Calculated properties

formula; system; method; remark; peak cross-section of the O K-edge absorption (1st of 4 peaks) [Mb]; peak cross-section of the O K-edge absorption (2nd of 4 peaks) [Mb]; peak cross-section of the O K-edge absorption (3rd of 4 peaks) [Mb]; peak cross-section of the O K-edge absorption (4th of 4 peaks) [Mb]
amorphous InGaZnO4 of low density (5.53 g/cm³); "O atom (neighbours Zn at 2.01 Å (which has 4 O), Zn at 2.10 Å (4 O), In at 2.13 Å (4 O), In at 2.28 Å (6 O); 2.85 Å from the defect) at an O vacancy (charge 0; the missing O was bonded to 1 In, 1 Ga and 2 Zn; nearest metals Ga at 1.6 Å, Zn at 1.8 Å, In at 2.2 Å, Zn at 2.6 Å and Ga at 3.5 Å), 1 eV broadening, energy scale calibrated to ZnO's measured peak"; LAK with a full core hole on r2SCAN geometries; "not checked against measurements; a learned potential made the glass"; 0.81; 1.09; 0.69; 0.42